Relaxed structures from a DFT study of these cases:
- an O vacancy with added H near the interface of amorphous Al2O3 on SnO(001)
- an O vacancy near the interface of amorphous Al2O3 on SnO(001)

They can include metastable forms and reference structures, such as a clean host or a free molecule. Learned potentials proposed many of the starting structures, and made any amorphous part.

A periodic cell (Al50HO122Sn48, charge +2, net moment 1 μB), relaxed in r2SCAN+rVV10:
221
Lattice="10.7281 0 0 0 10.7281 0 0 0 28.4067" pbc="T T T"
Sn 1.803 2.025 1.733
Sn 7.138 1.981 1.694
Sn 4.543 4.642 1.695
Sn 9.963 4.741 1.668
Sn 7.177 7.392 1.675
Sn 9.769 10.121 1.684
Sn 1.853 7.435 1.87
Sn 4.359 10.003 1.891
O 8.574 3.383 2.759
O 5.921 5.976 2.843
O 8.604 6.068 2.823
O 5.728 0.606 2.88
O 0.377 0.739 2.876
O 3.21 3.343 2.934
O 5.888 3.291 2.933
O 0.518 3.421 2.938
O 3.238 6.024 2.869
O 0.57 6.112 2.936
O 5.771 8.652 2.897
O 0.401 8.8 2.863
O 8.457 8.754 2.89
O 3.04 0.67 3.004
O 8.4 0.721 2.962
O 3.08 8.685 3.162
Sn 9.822 2.072 4.005
Sn 7.263 4.679 3.963
Sn 9.838 7.417 4.004
Sn 7.124 10.051 4.039
Sn 4.49 2.004 4.067
Sn 1.876 4.694 4.05
Sn 4.551 7.287 4.078
Sn 1.673 10.11 4.106
Sn 7.189 1.941 6.499
Sn 1.829 1.952 6.505
Sn 4.575 4.612 6.5
Sn 9.938 4.639 6.488
Sn 1.854 7.316 6.499
Sn 7.22 7.31 6.495
Sn 4.471 9.981 6.507
Sn 9.829 10.002 6.501
O 0.444 0.614 7.638
O 5.806 0.587 7.638
O 3.22 3.276 7.642
O 8.586 3.29 7.614
O 3.242 5.958 7.63
O 8.604 5.974 7.633
O 5.831 8.636 7.633
O 0.459 8.662 7.624
O 3.122 0.597 7.673
O 8.483 0.612 7.684
O 0.531 3.298 7.68
O 5.903 3.271 7.694
O 0.564 5.977 7.67
O 5.927 5.952 7.662
O 3.151 8.639 7.702
O 8.514 8.652 7.689
Sn 4.514 1.929 8.799
Sn 9.875 1.949 8.786
Sn 1.896 4.625 8.788
Sn 7.266 4.62 8.787
Sn 4.543 7.29 8.789
Sn 9.904 7.31 8.79
Sn 1.789 9.987 8.794
Sn 7.154 9.983 8.799
Sn 1.863 1.844 11.248
Sn 9.988 4.483 11.239
Sn 1.952 7.238 11.226
Sn 7.211 1.877 11.316
Sn 4.677 4.551 11.259
Sn 7.21 7.257 11.273
Sn 4.491 9.939 11.302
Sn 9.827 9.96 11.268
O 3.301 3.186 12.311
O 8.676 5.885 12.348
O 0.443 0.518 12.384
O 0.601 3.189 12.449
O 8.642 3.201 12.409
O 0.64 5.88 12.384
O 3.323 5.896 12.351
O 0.472 8.557 12.352
O 5.857 8.605 12.42
O 3.118 0.529 12.47
O 8.475 0.505 12.474
O 5.806 0.551 12.451
O 5.958 3.235 12.524
O 6 5.913 12.47
O 8.543 8.544 12.522
O 3.165 8.574 12.474
Sn 9.959 7.195 13.347
Sn 2.01 4.507 13.5
Sn 4.519 1.892 13.625
Sn 9.927 1.879 13.624
Sn 7.325 4.556 13.62
Sn 4.566 7.228 13.606
Sn 1.792 9.923 13.582
Sn 7.151 9.932 13.623
O 10.558 4.616 15.608
Al 10.463 6.57 15.89
O 1.578 6.33 16.12
Al 1.433 4.58 16.532
O 0.108 8.263 16.635
O 8.994 6.072 16.906
O 2.576 3.414 16.957
Al 1.932 7.833 16.987
Al 9.581 4.391 17.072
O 8.821 0.056 17.292
O 0.494 1.585 17.311
O 8.624 3.001 17.54
Al 3.785 9.656 17.502
Al 9.813 9.31 17.601
O 5.758 4.009 17.716
Al 2.114 1.979 17.781
O 3.196 0.547 17.923
Al 9.63 1.527 17.877
O 5.605 9.383 17.935
O 8.267 8.529 17.952
O 0.323 4.714 18.053
Al 7.274 10.225 18.152
Al 6.964 2.964 18.356
Al 8.365 6.833 18.363
O 4.275 6.828 18.505
O 6.662 1.233 18.674
O 1.624 7.226 18.696
O 6.75 6.573 18.865
Al 5.596 7.875 18.939
Al 5.782 5.07 19.086
O 3.16 9.295 19.237
O 10.617 9.474 19.205
Al 0.487 5.927 19.366
O 9.493 1.268 19.605
O 2.193 2.006 19.646
O 9.451 6.202 19.595
Al 2.978 0.366 19.829
O 7.124 4.045 19.811
Al 3.258 6.197 19.755
H 3.583 8.746 19.919
O 7.607 10.111 19.942
Al 1.339 8.608 19.955
O 1.899 5.065 20.188
Al 6.399 0.794 20.459
O 4.595 5.183 20.456
Al 9.439 10.131 20.453
O 4.526 0.604 20.653
O 5.643 8.375 20.685
Al 2.076 3.352 20.802
O 0.492 7.297 20.846
Al 9.951 2.055 21.072
O 3.026 7.405 21.071
O 1.835 10.012 21.051
O 8.887 8.489 21.308
O 6.218 2.305 21.418
Al 9.375 6.692 21.382
Al 7.177 9.009 21.536
O 0.547 3.088 21.563
Al 7.234 3.878 21.596
O 10.034 0.426 21.821
O 3.544 3.185 21.788
O 8.826 3.154 21.863
O 7.825 5.818 21.895
Al 4.604 1.81 21.981
Al 4.499 7.908 22.008
Al 1.436 6.44 22.133
O 6.843 10.694 22.096
Al 4.318 4.831 22.268
O 10.541 5.594 22.374
Al 2.077 9.496 22.736
O 4.949 6.458 22.813
O 2.588 5.287 22.904
Al 10.083 3.913 22.957
O 6.012 4.316 23.018
O 3.841 9.247 22.959
O 6.795 8.237 23.084
Al 6.706 6.317 23.176
O 1.476 7.869 23.251
Al 10.483 0.594 23.542
Al 7.366 0.622 23.619
O 4.367 1.094 23.564
O 1.35 10.635 23.828
O 10.497 2.316 23.921
O 7.268 2.276 24.141
O 8.929 10.69 24.121
O 9.084 4.409 24.366
Al 4.641 9.996 24.37
O 3.979 3.692 24.631
Al 2.627 4.839 24.649
Al 5.845 3.359 24.695
O 6.393 10.405 24.824
O 7.144 6.645 24.862
Al 6.897 8.45 24.912
Al 1.422 7.467 24.964
Al 3.709 1.846 25.103
O 1.044 4.315 25.211
O 5.101 8.416 25.263
O 2.863 6.451 25.422
Al 8.359 2.991 25.457
O 10.645 6.737 25.478
Al 0.464 2.557 25.583
O 3.575 10.628 25.642
O 2.074 1.853 25.71
Al 10.061 5.039 25.723
Al 1.662 0.021 25.821
O 1.397 8.938 25.829
O 5.267 2.047 25.899
O 6.954 4.037 25.921
Al 9.073 10.606 25.913
O 10.669 0.603 25.965
O 8.447 8.872 26.034
Al 4.293 7.217 26.316
Al 6.298 0.752 26.434
O 8.002 1.194 26.43
Al 7.047 5.722 26.37
O 9.831 3.327 26.468
Al 9.57 7.564 26.693
O 8.752 5.983 26.887
O 5.528 6.242 27.008
O 3.395 8.254 27.449
Al 3.862 10.007 27.395
Al 1.576 8.708 27.618
O 5.506 10.511 27.595
O 2.114 10.425 27.713
O 10.66 8.157 27.915

A periodic cell (Al50HO122Sn48, charge +2, net moment 1 μB), relaxed in r2SCAN+rVV10:
221
Lattice="10.7281 0 0 0 10.7281 0 0 0 28.4067" pbc="T T T"
Sn 7.09 2.031 1.673
Sn 1.76 2.063 1.719
Sn 4.488 4.697 1.68
Sn 9.917 4.787 1.651
Sn 7.134 7.447 1.658
Sn 9.742 10.155 1.667
Sn 1.82 7.479 1.882
Sn 4.326 10.05 1.889
O 8.521 3.432 2.744
O 5.871 6.032 2.824
O 8.557 6.116 2.808
O 5.691 0.663 2.876
O 0.338 0.778 2.867
O 8.363 0.767 2.929
O 5.835 3.346 2.912
O 3.155 3.388 2.922
O 0.467 3.46 2.922
O 3.192 6.069 2.883
O 0.524 6.153 2.927
O 5.741 8.705 2.902
O 0.37 8.84 2.865
O 8.426 8.804 2.88
O 3.001 0.717 2.996
O 3.048 8.734 3.169
Sn 7.213 4.73 3.941
Sn 9.774 2.116 3.984
Sn 1.823 4.732 4.043
Sn 9.791 7.461 3.993
Sn 7.093 10.105 4.025
Sn 4.446 2.058 4.053
Sn 4.517 7.337 4.076
Sn 1.635 10.16 4.101
Sn 1.777 2.01 6.49
Sn 7.136 2.004 6.477
Sn 4.513 4.673 6.481
Sn 9.879 4.704 6.468
Sn 1.785 7.377 6.483
Sn 7.153 7.376 6.477
Sn 4.41 10.043 6.494
Sn 9.771 10.066 6.484
O 0.389 0.677 7.624
O 5.752 0.65 7.619
O 3.165 3.336 7.63
O 8.531 3.355 7.595
O 3.173 6.018 7.611
O 5.858 6.016 7.647
O 8.537 6.04 7.611
O 0.391 8.723 7.612
O 5.763 8.699 7.625
O 3.069 0.656 7.667
O 8.43 0.678 7.671
O 5.85 3.334 7.671
O 0.478 3.361 7.659
O 0.495 6.042 7.661
O 3.083 8.7 7.685
O 8.445 8.721 7.669
Sn 4.463 1.992 8.784
Sn 9.82 2.016 8.765
Sn 1.835 4.688 8.77
Sn 7.204 4.684 8.762
Sn 4.47 7.352 8.772
Sn 9.832 7.375 8.772
Sn 1.726 10.048 8.783
Sn 7.092 10.049 8.782
Sn 4.593 4.614 11.217
Sn 9.927 4.563 11.183
Sn 1.856 7.328 11.237
Sn 7.091 7.351 11.218
Sn 1.818 1.898 11.251
Sn 7.141 1.94 11.29
Sn 4.389 10.022 11.328
Sn 9.761 10.058 11.266
O 3.248 3.251 12.292
O 8.59 3.287 12.35
O 3.229 5.961 12.311
O 8.575 5.969 12.26
O 0.376 0.611 12.395
O 5.744 0.624 12.448
O 0.544 3.279 12.396
O 0.53 5.978 12.399
O 5.908 5.987 12.419
O 0.353 8.646 12.384
O 5.747 8.676 12.419
O 3.051 0.598 12.533
O 8.416 0.595 12.489
O 5.911 3.318 12.473
O 3.055 8.64 12.509
O 8.423 8.628 12.474
Sn 9.818 7.275 13.287
Sn 1.94 4.569 13.473
Sn 7.253 4.639 13.547
Sn 9.857 1.976 13.589
Sn 4.485 7.284 13.582
Sn 1.707 10.004 13.644
Sn 7.066 10.01 13.619
Sn 4.469 1.986 13.652
O 10.657 4.913 15.722
Al 10.003 6.612 15.861
O 2.359 6.133 16.325
H 3.313 5.946 16.393
Al 1.471 4.587 16.69
O 0.145 7.971 16.666
O 2.635 3.438 17.017
O 8.757 5.938 16.963
Al 9.597 4.377 17.149
Al 2.09 7.786 17.064
O 3.426 0.653 17.212
O 0.567 1.637 17.249
O 8.93 10.679 17.289
O 8.688 2.937 17.53
Al 3.77 9.74 17.48
Al 2.268 1.865 17.634
Al 9.9 9.179 17.642
O 5.838 4.004 17.711
Al 9.723 1.453 17.848
O 8.326 8.44 17.922
O 5.631 9.379 17.956
O 0.321 4.707 18.113
Al 7.326 10.164 18.149
Al 7.017 2.923 18.357
O 4.235 6.838 18.443
Al 8.298 6.779 18.456
O 6.742 1.192 18.686
O 1.674 7.132 18.716
O 6.686 6.603 18.967
Al 5.498 7.912 18.982
Al 5.829 5.036 19.106
O 2.945 9.488 19.077
O 10.696 9.368 19.221
Al 0.503 5.912 19.439
O 9.582 1.187 19.572
O 2.334 1.816 19.551
O 9.45 6.152 19.618
Al 3.245 6.173 19.704
O 7.176 4.019 19.815
O 7.669 10.044 19.937
Al 1.55 8.557 19.967
Al 2.961 0.206 20.09
O 1.938 4.98 20.162
O 4.598 5.17 20.412
Al 9.508 10.036 20.447
Al 6.45 0.733 20.462
O 4.58 0.535 20.707
Al 2.146 3.233 20.682
O 5.656 8.39 20.718
O 0.531 7.242 20.848
Al 9.998 1.983 21.04
O 2.99 7.365 21.045
O 1.863 9.937 21.19
O 8.924 8.425 21.317
O 6.28 2.26 21.408
Al 9.414 6.642 21.407
O 0.63 2.973 21.484
Al 7.214 8.961 21.547
Al 7.287 3.833 21.608
O 3.59 3.136 21.728
O 10.063 0.361 21.813
O 8.889 3.096 21.845
O 7.868 5.756 21.923
Al 4.461 7.892 21.943
Al 4.668 1.785 21.993
Al 1.481 6.381 22.135
O 6.906 10.651 22.098
Al 4.34 4.806 22.22
O 10.592 5.512 22.363
O 4.985 6.448 22.739
Al 2.089 9.405 22.845
O 2.644 5.244 22.913
Al 10.132 3.843 22.954
O 6.011 4.268 23.006
O 3.855 9.175 23.006
O 6.887 8.198 23.112
Al 6.724 6.302 23.167
O 1.49 7.779 23.296
Al 10.516 0.548 23.521
Al 7.405 0.574 23.627
O 4.404 1.054 23.57
O 10.573 2.266 23.906
O 1.355 10.573 23.891
O 7.297 2.233 24.137
O 8.974 10.664 24.14
O 9.123 4.343 24.362
Al 4.681 9.937 24.386
Al 5.865 3.309 24.692
O 4.004 3.628 24.65
Al 2.667 4.782 24.652
O 6.429 10.358 24.832
O 7.145 6.582 24.869
Al 6.94 8.397 24.926
Al 1.456 7.391 25.009
Al 3.74 1.792 25.114
O 1.078 4.266 25.217
O 5.145 8.368 25.295
Al 8.378 2.942 25.466
O 2.905 6.387 25.452
O 10.671 6.677 25.511
Al 0.499 2.503 25.592
O 3.605 10.574 25.649
O 2.108 1.802 25.731
Al 10.089 4.981 25.723
Al 1.681 10.702 25.849
O 5.3 1.993 25.908
O 6.975 3.986 25.922
O 1.432 8.875 25.856
Al 9.11 10.568 25.93
O 10.698 0.572 26.024
O 8.481 8.826 26.044
Al 4.331 7.167 26.342
Al 6.326 0.699 26.442
O 8.027 1.151 26.439
Al 7.065 5.668 26.378
O 9.858 3.277 26.469
Al 9.591 7.513 26.711
O 8.766 5.934 26.896
O 5.56 6.19 27.047
Al 3.893 9.957 27.398
O 3.43 8.204 27.475
Al 1.601 8.662 27.646
O 5.538 10.459 27.609
O 2.145 10.379 27.727
O 10.675 8.121 27.933

A periodic cell (Al50HO122Sn48, charge +1), relaxed in r2SCAN+rVV10:
221
Lattice="10.7281 0 0 0 10.7281 0 0 0 28.4067" pbc="T T T"
Sn 7.128 1.996 1.686
Sn 1.794 2.056 1.732
Sn 4.56 4.651 1.683
Sn 9.987 4.762 1.659
Sn 7.176 7.407 1.66
Sn 9.736 10.148 1.68
Sn 1.847 7.47 1.873
Sn 4.322 10.024 1.896
O 8.588 3.398 2.715
O 0.346 0.769 2.848
O 5.939 5.985 2.828
O 3.252 6.056 2.819
O 8.624 6.085 2.79
O 0.374 8.83 2.84
O 5.697 0.618 2.855
O 5.903 3.299 2.933
O 3.224 3.367 2.916
O 0.532 3.452 2.942
O 0.587 6.142 2.929
O 5.739 8.662 2.856
O 8.429 8.77 2.881
O 3.008 0.693 2.997
O 8.369 0.736 2.958
O 3.055 8.712 3.166
Sn 7.285 4.692 3.95
Sn 9.809 2.098 3.999
Sn 1.896 4.725 4.046
Sn 9.829 7.439 3.997
Sn 7.091 10.063 4.032
Sn 4.485 2.022 4.067
Sn 4.552 7.298 4.063
Sn 1.636 10.14 4.105
Sn 1.819 1.971 6.526
Sn 7.18 1.952 6.519
Sn 4.598 4.618 6.521
Sn 9.962 4.66 6.51
Sn 1.851 7.335 6.522
Sn 7.216 7.321 6.516
Sn 4.43 9.984 6.527
Sn 9.789 10.02 6.522
O 0.409 0.637 7.643
O 5.77 0.588 7.639
O 8.603 3.305 7.617
O 3.262 5.97 7.635
O 8.625 5.99 7.649
O 5.798 8.639 7.642
O 0.427 8.684 7.631
O 3.085 0.607 7.703
O 8.447 0.628 7.728
O 0.548 3.32 7.723
O 3.236 3.287 7.655
O 5.919 3.273 7.739
O 0.586 6.002 7.708
O 5.947 5.956 7.695
O 8.482 8.667 7.727
O 3.12 8.648 7.754
Sn 4.506 1.932 8.817
Sn 9.866 1.966 8.804
Sn 1.919 4.643 8.808
Sn 7.288 4.629 8.806
Sn 4.538 7.294 8.809
Sn 9.899 7.328 8.811
Sn 1.749 10.003 8.812
Sn 7.114 9.992 8.817
Sn 1.853 1.847 11.268
Sn 7.205 1.88 11.332
Sn 9.998 4.497 11.254
Sn 4.686 4.554 11.282
Sn 1.946 7.247 11.259
Sn 7.195 7.264 11.296
Sn 4.454 9.928 11.333
Sn 9.797 9.972 11.286
O 3.313 3.185 12.348
O 0.414 0.536 12.398
O 8.651 3.212 12.423
O 0.649 5.897 12.434
O 3.327 5.889 12.383
O 8.681 5.893 12.368
O 0.439 8.576 12.372
O 3.093 0.535 12.521
O 5.777 0.547 12.466
O 8.447 0.517 12.521
O 0.61 3.204 12.481
O 6.007 5.908 12.506
O 3.134 8.569 12.547
O 5.827 8.603 12.454
O 5.964 3.226 12.569
O 8.51 8.553 12.569
Sn 9.943 7.21 13.366
Sn 2.014 4.511 13.518
Sn 4.519 1.888 13.625
Sn 9.916 1.89 13.638
Sn 7.337 4.559 13.638
Sn 4.559 7.222 13.645
Sn 1.753 9.932 13.618
Sn 7.122 9.936 13.651
O 10.526 4.614 15.603
Al 10.44 6.584 15.897
O 1.555 6.326 16.105
Al 1.409 4.583 16.503
H 4.092 1.234 16.606
O 0.101 8.249 16.664
O 8.961 6.074 16.911
O 2.546 3.421 16.978
Al 1.952 7.826 16.963
Al 9.556 4.4 17.066
O 3.486 0.733 17.176
O 8.824 0.043 17.306
O 0.543 1.445 17.328
Al 3.745 9.642 17.468
O 8.654 2.976 17.55
Al 9.825 9.3 17.638
Al 2.145 1.929 17.714
O 5.787 3.97 17.735
Al 9.665 1.496 17.876
O 0.302 4.709 18.039
O 8.259 8.531 17.972
O 5.58 9.427 17.966
Al 7.279 10.213 18.169
Al 7.005 2.94 18.385
Al 8.335 6.835 18.37
O 4.212 6.971 18.445
O 6.661 1.221 18.7
O 1.651 7.194 18.674
O 6.704 6.59 18.856
Al 5.551 7.921 18.962
O 2.807 9.669 18.991
Al 5.824 5.049 19.093
O 10.625 9.445 19.238
Al 0.483 5.927 19.354
O 9.511 1.257 19.6
O 2.335 1.865 19.552
O 9.436 6.193 19.587
Al 3.22 6.254 19.663
O 7.156 4.045 19.827
Al 1.464 8.622 19.915
O 7.629 10.106 19.963
O 1.925 5.032 20.119
Al 2.913 0.25 20.153
O 4.578 5.232 20.374
Al 6.418 0.765 20.486
Al 9.462 10.083 20.47
O 4.54 0.57 20.729
Al 2.133 3.308 20.68
O 5.669 8.399 20.701
O 0.51 7.281 20.814
O 2.974 7.418 21.027
Al 9.975 2.027 21.064
O 1.835 9.955 21.191
O 8.901 8.465 21.321
O 6.26 2.294 21.417
Al 9.403 6.678 21.371
O 0.623 3.011 21.467
Al 7.273 3.875 21.618
Al 7.196 8.996 21.558
O 3.585 3.186 21.703
O 10.046 0.402 21.826
O 8.874 3.147 21.857
O 7.85 5.797 21.909
Al 4.446 7.93 21.922
Al 4.65 1.832 22.01
Al 1.461 6.427 22.1
O 6.858 10.679 22.119
Al 4.329 4.86 22.189
O 10.576 5.553 22.345
O 4.974 6.49 22.719
Al 2.07 9.424 22.847
O 2.628 5.281 22.878
Al 10.115 3.896 22.964
O 5.987 4.309 22.995
O 3.84 9.211 22.991
O 6.871 8.231 23.114
Al 6.711 6.34 23.161
O 1.465 7.804 23.284
Al 10.496 0.575 23.545
Al 7.373 0.604 23.641
O 4.372 1.093 23.574
O 10.555 2.302 23.889
O 1.345 10.603 23.881
O 7.268 2.269 24.127
O 8.943 10.688 24.135
O 9.092 4.38 24.357
Al 4.653 9.961 24.397
O 3.977 3.656 24.64
Al 2.643 4.814 24.623
Al 5.836 3.343 24.692
O 6.399 10.389 24.839
O 7.126 6.61 24.864
Al 6.914 8.425 24.929
Al 1.424 7.417 25.001
Al 3.716 1.817 25.127
O 1.049 4.299 25.175
O 5.117 8.387 25.272
O 2.877 6.414 25.426
Al 8.352 2.968 25.463
O 10.639 6.706 25.496
Al 0.48 2.538 25.576
O 2.082 1.833 25.734
Al 10.056 5.014 25.721
O 3.585 10.608 25.659
O 1.412 8.9 25.846
O 5.279 2.029 25.909
O 6.953 4.015 25.915
Al 9.083 10.59 25.929
Al 1.665 10.724 25.86
O 10.673 0.596 25.981
O 8.451 8.852 26.037
Al 4.299 7.195 26.326
O 8.006 1.187 26.418
Al 7.039 5.696 26.375
Al 6.303 0.735 26.451
O 9.84 3.304 26.453
Al 9.562 7.537 26.709
O 8.743 5.954 26.882
O 5.523 6.208 27.014
Al 3.869 9.986 27.441
O 3.407 8.232 27.453
O 5.524 10.474 27.595
Al 1.58 8.674 27.651
O 2.109 10.399 27.717
O 10.65 8.144 27.912

A periodic cell (Al50HO122Sn48, charge +1), relaxed in r2SCAN+rVV10:
221
Lattice="10.7281 0 0 0 10.7281 0 0 0 28.4067" pbc="T T T"
Sn 7.112 2.029 1.648
Sn 4.54 4.681 1.647
Sn 9.977 4.797 1.628
Sn 7.163 7.447 1.626
Sn 1.778 2.08 1.705
Sn 9.728 10.177 1.651
Sn 1.834 7.497 1.868
Sn 4.311 10.05 1.87
O 8.572 3.435 2.673
O 5.683 0.65 2.823
O 0.333 0.798 2.827
O 5.923 6.018 2.786
O 3.236 6.082 2.795
O 8.61 6.123 2.754
O 5.731 8.694 2.835
O 0.365 8.858 2.821
O 8.355 0.774 2.92
O 5.886 3.332 2.896
O 3.205 3.391 2.883
O 0.516 3.478 2.909
O 0.572 6.17 2.912
O 8.419 8.807 2.853
O 2.995 0.718 2.967
O 3.045 8.737 3.146
Sn 7.268 4.727 3.909
Sn 4.471 2.052 4.034
Sn 9.79 2.132 3.965
Sn 1.881 4.746 4.021
Sn 4.545 7.324 4.036
Sn 9.809 7.472 3.972
Sn 7.081 10.1 4.002
Sn 1.625 10.172 4.082
Sn 1.801 2.005 6.489
Sn 7.162 1.995 6.48
Sn 4.577 4.653 6.483
Sn 9.94 4.7 6.472
Sn 1.833 7.368 6.483
Sn 7.199 7.364 6.477
Sn 4.42 10.021 6.488
Sn 9.778 10.061 6.485
O 5.757 0.629 7.602
O 0.396 0.673 7.613
O 3.214 3.32 7.616
O 8.581 3.35 7.581
O 3.24 6.002 7.598
O 8.603 6.035 7.61
O 0.416 8.72 7.592
O 5.787 8.681 7.609
O 3.073 0.639 7.662
O 8.435 0.672 7.684
O 5.897 3.314 7.701
O 0.526 3.356 7.68
O 0.564 6.038 7.671
O 5.926 5.997 7.65
O 3.109 8.681 7.707
O 8.471 8.711 7.684
Sn 4.488 1.969 8.778
Sn 9.847 2.008 8.766
Sn 1.897 4.677 8.769
Sn 7.266 4.673 8.766
Sn 4.521 7.332 8.769
Sn 9.882 7.369 8.771
Sn 1.739 10.037 8.774
Sn 7.103 10.036 8.778
Sn 1.835 1.88 11.222
Sn 9.966 4.543 11.203
Sn 4.658 4.589 11.226
Sn 1.925 7.288 11.204
Sn 7.174 7.319 11.241
Sn 9.789 10.028 11.239
Sn 7.18 1.931 11.289
Sn 4.45 9.98 11.29
O 3.278 3.224 12.288
O 3.301 5.928 12.333
O 8.649 5.952 12.314
O 0.436 8.62 12.322
O 0.407 0.571 12.378
O 5.769 0.597 12.431
O 0.579 3.243 12.419
O 8.62 3.27 12.381
O 0.619 5.941 12.377
O 5.973 5.965 12.444
O 5.816 8.649 12.422
O 3.079 0.565 12.471
O 8.439 0.575 12.467
O 5.936 3.285 12.513
O 3.129 8.601 12.489
O 8.503 8.615 12.502
Sn 9.921 7.265 13.306
Sn 1.985 4.548 13.451
Sn 4.493 1.938 13.605
Sn 9.893 1.94 13.597
Sn 7.306 4.614 13.583
Sn 4.54 7.262 13.578
Sn 1.748 9.966 13.568
Sn 7.118 9.992 13.609
O 10.485 4.676 15.48
Al 10.382 6.617 15.832
O 1.513 6.375 16.03
Al 1.368 4.613 16.383
O 0.036 8.247 16.682
O 8.909 6.08 16.837
O 2.56 3.507 16.862
Al 9.508 4.404 16.929
Al 1.822 7.851 16.954
O 0.551 1.541 17.171
O 8.585 2.983 17.314
O 8.859 0.045 17.367
Al 3.673 9.611 17.51
O 3.413 0.66 17.642
Al 2.159 2.004 17.595
H 4.449 6.502 17.551
Al 9.8 9.295 17.725
Al 9.685 1.571 17.78
O 5.839 4.028 17.808
O 0.257 4.705 17.916
O 8.228 8.508 17.942
O 5.525 9.371 17.907
Al 7.276 10.223 18.172
Al 8.328 6.813 18.323
Al 7.072 2.923 18.354
O 4.271 6.903 18.415
O 1.724 7.056 18.639
O 6.696 1.222 18.682
O 6.704 6.581 18.884
Al 5.661 7.998 19.027
Al 5.955 4.988 19.235
O 10.72 9.307 19.233
O 2.936 9.508 19.241
Al 0.464 5.819 19.302
Al 3.309 0.513 19.459
O 9.479 1.723 19.46
O 2.297 1.975 19.484
O 9.401 6.122 19.54
Al 3.197 6.092 19.668
O 7.251 3.967 19.871
O 7.359 9.934 19.914
Al 1.63 8.423 19.96
O 1.911 4.897 20.062
O 4.6 5.197 20.388
Al 6.485 0.729 20.468
O 4.604 0.592 20.609
Al 2.092 3.232 20.736
O 0.517 7.038 20.771
O 5.637 8.286 20.758
O 2.981 7.338 20.948
Al 10.203 9.611 20.915
Al 9.935 2.048 21.026
O 6.262 2.252 21.442
Al 9.368 6.52 21.354
O 8.988 8.359 21.401
O 1.226 9.47 21.372
Al 7.244 8.996 21.514
O 0.608 2.961 21.58
O 3.589 3.129 21.704
Al 7.274 3.787 21.675
O 10.015 0.425 21.788
O 7.8 5.727 21.894
Al 4.396 7.862 21.928
Al 4.64 1.753 21.971
O 8.855 3.076 21.967
O 6.907 10.661 22.117
Al 4.315 4.781 22.232
Al 1.361 6.277 22.171
O 10.494 5.458 22.414
O 4.921 6.432 22.753
O 2.587 5.176 22.885
O 3.733 9.157 22.948
Al 1.95 9.267 22.93
O 5.976 4.264 23.024
Al 10.093 3.802 23.052
O 6.885 8.189 23.077
Al 6.68 6.308 23.15
O 1.436 7.622 23.36
Al 10.485 0.574 23.519
O 4.353 1.006 23.537
Al 7.388 0.567 23.644
O 1.289 10.536 23.904
O 10.531 2.25 23.984
O 8.964 10.648 24.14
O 7.257 2.221 24.159
Al 4.62 9.91 24.342
O 9.069 4.318 24.436
O 3.962 3.58 24.626
Al 5.825 3.286 24.708
Al 2.62 4.724 24.651
O 6.385 10.329 24.809
O 7.11 6.566 24.852
Al 6.9 8.385 24.897
Al 3.699 1.737 25.101
Al 1.415 7.303 25.083
O 1.03 4.232 25.234
O 5.086 8.328 25.21
Al 8.329 2.91 25.518
O 2.879 6.316 25.46
O 10.626 6.627 25.581
O 3.568 10.542 25.632
O 2.075 1.768 25.736
Al 0.46 2.462 25.664
Al 10.033 4.946 25.798
O 5.256 1.953 25.894
O 1.407 8.828 25.852
Al 9.088 10.535 25.941
Al 1.646 10.663 25.872
O 6.918 3.96 25.951
O 8.436 8.804 26.028
O 10.668 0.545 26.072
Al 4.295 7.151 26.312
Al 6.29 0.659 26.423
O 7.99 1.123 26.42
Al 7.02 5.654 26.368
O 9.817 3.244 26.531
Al 9.526 7.494 26.741
O 8.702 5.913 26.921
O 5.521 6.187 27.019
O 3.402 8.18 27.442
Al 3.864 9.928 27.418
O 5.526 10.389 27.566
Al 1.566 8.632 27.672
O 2.112 10.351 27.712
O 10.618 8.137 27.925
